Simulation summary

compound, symmetry, case, method, r2SCAN-calculated adsorption energy E_ads for H₂O [eV], r2SCAN-calculated adsorption energy E_ads for NH₃ [eV], adsorption energy of H₂O relative to that of NH₃ at the r²SCAN level [eV]
CaCu5-type LaCu₅, -, "(0001)-oriented surface, slab: large", r2SCAN, -0.81, -0.85, 0.037
CaIrCu, "Imma, No. 74", (101)-oriented surface, r2SCAN, -0.93, -0.82, -0.104
Ca2MgAg3, P63/mmc, (10-10) surface, r2SCAN, -0.99, -0.89, -0.097
PrAgAl₂, "R-3m, No. 166", (02-21)-oriented surface, r2SCAN, -0.91, -0.95, 0.033
V₂Ru₃In, "P-3m1, No. 164", "(0001)-oriented surface, slab: large", r2SCAN, -0.69, -1.00, 0.313
Ag₈In, "I4/mmm, No. 139", (301)-oriented surface, r2SCAN, -0.25, -0.45, 0.196
Cu₄Ge, "I4/m, No. 87", (121)-oriented surface, r2SCAN, -0.31, -0.61, 0.299
LaNi₃PdGa, "P2/m, No. 10", "(11-2)-oriented surface, slab: large", r2SCAN, -0.90, -0.95, 0.046